Simulation summary

| Compound | Space group | Case | Functional | Remark | Principal ¹³C hyperfine value (smallest in size) [MHz] | Principal ¹³C hyperfine value (middle in size) [MHz] | Principal ¹³C hyperfine value (largest in size) [MHz] | Core-polarization part of the isotropic ¹³C hyperfine coupling [MHz] |
|---|---|---|---|---|---|---|---|---|
| cubic diamond (carbon) | - | Cl at a substitutional site, charge 0, spin 3/2, about C2v symmetry, nucleus: C with 3 C at 1.48 to 1.49 Å and 1 Cl at 2.05 Å, with the most spin, mean of 2 alike | HSE06 | the ground state is unsure | 27.7 | 28.2 | 99.8 | -28.6 |
| 4H-silicon carbide | P63mc, hexagonal | Mn dopant on a Si site, 4H polytype, charge -1, spin 2, on the quasi-cubic site of Si, about Cs symmetry, nucleus: C with 3 Si at 1.85 to 1.87 Å and 1 Mn at 2.01 Å, 2.01 Å from the atom with the most spin | HSE06 | - | -15.1 | -15.3 | -24.2 | 4.71 |